{"formula": "trigonal In₃B₃Sb₅As", "sg": "P3m1", "xc": "HSE06", "calculated band-gap energy [eV]": 0.00}
{"formula": "orthorhombic B₄N₃As", "sg": "Pmm2", "case": "biaxially strained by +1% in the (100) plane", "xc": "PBE+D3(BJ)", "calculated band-gap energy [eV]": 0.00}
{"formula": "HfSnS2Se2", "sg": "P3m1", "case": "-0.75% uniaxial strain along [11-20]", "xc": "rVV10", "calculated band-gap energy [eV]": 0.52}
{"formula": "rhombohedral WNb₃", "sg": "R3̄m", "case": "fixed WMo₃ cell", "xc": "r2SCAN", "calculated band-gap energy [eV]": 0.00}
{"formula": "monoclinic Hf₃ZrN₂", "sg": "Cc", "xc": "r2SCAN+D3(BJ)-ATM", "calculated band-gap energy [eV]": 0.00}
{"formula": "tetragonal In₄AsSb₃", "sg": "P4̄m2", "case": "at p = 2 GPa", "xc": "PBEsol", "calculated band-gap energy [eV]": 0.00}
{"formula": "L11 PtCo", "xc": "revTPSS", "remark": "not the ground state", "calculated band-gap energy [eV]": 0.00, "experiment": "PtCo (P4/mmm): band gap 0 eV (metallic, no gap)"}
{"formula": "trigonal Sn₄Ge₂SeTe₅", "sg": "P3m1", "case": "biaxially strained by -3% in the (0001) plane", "xc": "LAK", "calculated band-gap energy [eV]": 0.00}
{"formula": "hexagonal Na₂Se", "sg": "P6₃/mmc", "case": "at p = 0.5 GPa", "xc": "LDA", "calculated band-gap energy [eV]": 0.90}
{"formula": "ScInN2", "sg": "R-3m", "case": "at 8 GPa", "xc": "HSEsol", "calculated band-gap energy [eV]": 3.08}
{"formula": "Zr3Mn3Bi2", "sg": "R32", "case": "no spin", "xc": "LDA (VWN)", "calculated band-gap energy [eV]": 0.00}
{"formula": "tetragonal ZrO₂", "case": "+3% (001) biaxial strain, out-of-plane dimension fixed", "xc": "PBE0@PBE", "calculated band-gap energy [eV]": 6.26, "experiment": "unstrained ZrO2 (tetragonal, P42/nmc): band gap 5.8 eV"}